DFT results

## MgCdScN (P2/m), 3 + 3 superlattice
r²SCAN+D3(BJ) results
formation energy: -0.1 eV per atom

## TiNb2 (#63)
DFT-HSE06 results
formation energy: 0.1 eV per atom

## Cr2Rh (#227)
DFT-PBEsol results
formation energy: 0.0 eV per atom

## Mg5Y (Cmmm)
vdW-DF-cx results
remark: doubtful: it includes the strain energy of another functional's geometry
formation energy: 0.0 eV per atom

## CaLaTeSe (#123), 1/1 superlattice
DFT-PBEsol results
formation energy: -1.7 eV per atom

## Ta2AsP (Imm2), 1 + 1 superlattice
RPA@r²SCAN results
formation energy: -0.8 eV per atom

## CoPtNiSi3 (#160)
MS2 results
remark: doubtful: it includes the strain energy of another functional's geometry
formation energy: -0.2 eV per atom

## CdSiN2 (#122)
RPA@r²SCAN results
formation energy: -0.7 eV per atom

## SrCaO2 (#166), 1/1 superlattice
DFT-PBEsol results
formation energy: -2.9 eV per atom

## Mg4La6GaSn (#65), 2/2 superlattice
DFT-r2SCAN results
formation energy: -0.4 eV per atom

## LuNiAl2 (Cmcm)
DFT-PBEsol results
formation energy: -0.7 eV per atom

## Cd4MgHgSe4Te2 (#31), 2/2 superlattice
PET-MAD-S 1.6 (machine-learned potential) results
formation energy: -0.7 eV per atom

## Cr6CoRh (#200), 1/1 superlattice
DFT-PBEsol results
formation energy: 0.1 eV per atom

## NbNi (Pmma)
TM results
formation energy: -0.1 eV per atom
experiment: NbNi (phase not stated): formation enthalpy -45.2 kJ/mol, or -0.234 eV/atom

## RuBi (#62)
BLYP results
remark: doubtful: it includes the strain energy of another functional's geometry
formation energy: 0.5 eV per atom

## 2H-CuAlO2
DFT-HSE06 results
formation energy: -2.2 eV per atom

## InNbO4 (#18)
DFT-r2SCAN results
formation energy: -2.4 eV per atom

## Ti2I5Br (#38)
TM results
remark: doubtful: it includes the strain energy of another functional's geometry
formation energy: -1.1 eV per atom

## BaAg2SbAs (#107), 1/1 superlattice
DFT-PBEsol results
formation energy: -0.5 eV per atom

## Mg2SnGeO6 (C2/m), 1 + 1 superlattice
MS0 results
formation energy: -2.1 eV per atom

## PbMgSnSe3 (#156)
rMS-RPBEl results
remark: doubtful: it includes the strain energy of another functional's geometry
formation energy: -0.6 eV per atom

## CoCuPtAl2 (#31), 2/2 superlattice
PET-OMat-S (machine-learned potential) results
formation energy: -0.3 eV per atom

## HfZrCN (#187), 2/2 superlattice
DFT-r2SCAN results
formation energy: -1.6 eV per atom

## BaPt2CuAgAu (#28), 2/2 superlattice
DFT-HSE06 results
formation energy: -0.4 eV per atom